Calculated properties

Q: What does r2SCAN+rVV10 give for trigonal CsSrSbCl<sub>6</sub> [P312, no. 149]?
A: The electron effective mass for density of states calculations is 2.0 m0, the 300 K effective density of conduction-band states N<sub>C</sub> is 6.9e+19 per cm³, the energy offset of the second conduction band from the first is 0.27 eV, the hole effective mass m<sub>h</sub>* is 22 m0, the hole density-of-states effective mass is 20 m0 and the valence band effective density of states N<sub>v</sub> at 300 K is 2.3e+21 per cm³.

Task: estimate the r2SCAN meta-GGA result for monoclinic RbSb(CO<sub>3</sub>)<sub>2</sub> [C2/c, no. 15].
Answer: electron effective mass for density of states calculations 8.5 m0, 300 K effective density of conduction-band states N<sub>C</sub> 6.3e+20 per cm³, energy offset of the second conduction band from the first 0.23 eV, hole effective mass m<sub>h</sub>* 3.9 m0, hole density-of-states effective mass 6.4 m0 and valence band effective density of states N<sub>v</sub> at 300 K 4e+20 per cm³

Q: What does r2SCAN meta-GGA give for Sr2Fe2OS2F2 [I4/mmm]?
A: The electron effective mass for density of states calculations is 11 m0, the 300 K effective density of conduction-band states N<sub>C</sub> is 8.9e+20 per cm³, the ΔE to next CB (same spin) is 0.58 eV, the hole effective mass m<sub>h</sub>* is 5.2 m0, the hole density-of-states effective mass is 6.4 m0 and the valence band effective density of states N<sub>v</sub> at 300 K is 4e+20 per cm³.

Task: estimate the r2SCAN+rVV10 result for tetragonal Ba<sub>5</sub>PdSe<sub>4</sub> [I4/mmm, no. 139].
Answer: electron effective mass for density of states calculations 1.0 m0, 300 K effective density of conduction-band states N<sub>C</sub> 2.6e+19 per cm³, energy offset of the second conduction band from the first 0.86 eV, hole effective mass m<sub>h</sub>* 0.28 m0, hole density-of-states effective mass 1.1 m0 and valence band effective density of states N<sub>v</sub> at 300 K 3.1e+19 per cm³